BaNb3O8 [C2/m] / BEEF-vdW / formation energy -2.8 eV/atom
CdHg2Zn2S5 [R3m], on the lattice of CdHg2Zn2Se5 / HSE / theoretical smallest direct gap 1.007 eV
YLuC3N6 [R3], on the lattice of LuScC3N6 / HSE / theoretical band gap 5.0 eV
Y2Ga2Se [R-3m], +3% biaxial strain in the (0001) plane, other dimensions held / r²SCAN / theoretical band gap 0.0 eV
C20H8N2S4 [P21], at 1.5 GPa / r²SCAN+D3(BJ) (remark: doubtful) / hole mass (harmonic mean over directions) 1.692 m_e
Ba3SiI2 [Immm] / GGA-PBEsol / density of states within about 0.2 eV of the Fermi level 0.361 states/eV per atom
La3In4Ge2 [C2/m] / OFR2 (remark: doubtful: it includes the strain energy of another functional's geometry) / formation energy -0.7 eV/atom
Ti3Nb2C4 [C2/m] / r²SCAN / lattice constant a 10.23 Å / lattice constant b 3.112 Å / lattice constant c 7.554 Å / density 5.968 g/cm³ / mean distance to the nearest neighbour 2.121 Å / β of the conventional cell 119.2 °
Ba3WN3 [Cmcm] / MACE-MPA-0 (machine-learned potential) / volume 23 Å³/atom
VB [I41/amd], at 10 GPa / GGA-PBEsol / density of states within about 0.2 eV of the Fermi level 0.318 states/eV per atom
MgNbCo2 [Fm-3m] / PET-OMat-S (machine-learned potential) / lowest optical phonon at the zone centre (negative if imaginary) 192.5 cm⁻¹
O1-NiO2 [P-3m1], -1.5% uniaxial strain along [0001] / LAK / theoretical smallest direct gap 1.774 eV
SnPt2SSe5 [P3m1] / rev-vdW-DF2 / volume 22 Å³/atom
InBi [P2/m], P2/m order with 42% unlike pairs / SCAN (remark: doubtful: it includes the strain energy of another functional's geometry) / energy relative to the P2/m order with 50% unlike pairs 12.44 meV/atom
Sb4SSe3Te2 [R3m], -3% biaxial strain in the (0001) plane, other dimensions held / HSE06+D3 / electron effective mass 0.22 m_e
MnRu3Ga4 [P4/mmm] / GGA-PBEsol / bulk modulus 191 GPa
Pt3MoSe6Te2 [Pmm2] / HSEsol / theoretical band gap 0.0 eV
KNaTa2O6 [Amm2] / GGA-PBEsol / lowest optical phonon at the zone centre (negative if imaginary) 40.43 cm⁻¹ / mean electronic relative permittivity 5.409 / long-wavelength refractive index (mean over directions) 2.326
Ba2IrCuO6 [I4/m] / r²SCAN (remark: doubtful: it includes the strain energy of another functional's geometry) / formation energy -1.7 eV/atom
Ga2Al3AsSb4 [Cm], -1% uniaxial strain along [010] / HSE / theoretical smallest direct gap 1.124 eV / energy relative to the unstrained cell 0.771 meV/atom / uniaxial stress, positive in tension -0.931 GPa
Y3AuIn5 [P-62m] / MACE-MPA-0 (machine-learned potential) / volume 25 Å³/atom
TiTaMoCo [Imm2] / PET-OMat-S (machine-learned potential) (remark: without LO-TO splitting) / highest zone-center phonon 263 cm-1
Ga4SbBi3 [P-43m] / TASK / reflectance at 589 nm 40.60 % / extinction coefficient at 589 nm 1.859 / refractive index at 193 nm 0.952 / extinction coefficient at 193 nm 2.388
Pb3Zn3S2Se4 [P3m1] / PET-MAD-S 1.6 (machine-learned potential) / formation energy -0.7 eV/atom